- Ti2InN MAX phase, dilute limit of Pt doping: DFT (r2SCAN) Pt solution enthalpy -1.71 eV, dissolution energy of platinum at saturation 0.00 eV, Pt-induced volume change per dopant atom -4.1 Å³
- orthorhombic TaNbW (Fmm2, #42), dilute limit of Pt doping: DFT (r2SCAN) Pt solution enthalpy -1.45 eV, dissolution energy of platinum at saturation 0.56 eV, Pt-induced volume change per dopant atom -3.5 Å³
- cubic Mn3Co8Si5 (Pm-3m, #221), dilute limit of Pt doping: DFT (r2SCAN) Pt solution enthalpy -0.37 eV, dissolution energy of platinum at saturation 0.72 eV, Pt-induced volume change per dopant atom 8.5 Å³
- Ti4CN3 (R-3m), dilute Pt solute: DFT (r2SCAN) Pt solution enthalpy 3.61 eV, dissolution energy of platinum at saturation 4.69 eV, Pt-induced volume change per dopant atom 15.3 Å³
- trigonal Hf6N (P-31m, #162), dilute limit of Pt doping: DFT (r2SCAN) Pt solution enthalpy -0.34 eV, dissolution energy of platinum at saturation 2.29 eV, Pt-induced volume change per dopant atom -6.2 Å³
- cubic Co21Sn2B6 (Fm-3m, #225), dilute limit of Pt doping: DFT (r2SCAN) Pt solution enthalpy -0.36 eV, dissolution energy of platinum at saturation 0.95 eV, Pt-induced volume change per dopant atom -1.5 Å³
- Ti3GaC2 MAX phase, dilute limit of Pt doping: DFT (r2SCAN) Pt solution enthalpy -0.96 eV, dissolution energy of platinum at saturation 0.51 eV, Pt-induced volume change per dopant atom -0.3 Å³
- C49 zirconium disilicide, dilute limit of Pt doping: DFT (r2SCAN) Pt solution enthalpy -0.88 eV, dissolution energy of platinum at saturation 0.87 eV, Pt-induced volume change per dopant atom 1.7 Å³
- tetragonal Fe3Co (P4/mmm, #123), dilute limit of Pt doping: DFT (r2SCAN) Pt solution enthalpy -0.84 eV, dissolution energy of platinum at saturation 0.06 eV, Pt-induced volume change per dopant atom 7.0 Å³